At the r2SCAN level, Cs2CaCd2S4 (C2/m) shows a mean first-shell distance ⟨R⟩ for the S site of 2.575 Å.

At the PBEsol level, Sc2GeS4 (C2/m) shows a mean first-shell distance ⟨R⟩ for the S site of 2.609 Å.

At the HSE06 level, La4N2S3 (C2/c) shows a mean first-shell distance ⟨R⟩ for the S site of 3.341 Å.

According to PBEsol, Nb2S5 (C2/m) has a mean first-shell distance ⟨R⟩ for the S site of 2.379 Å.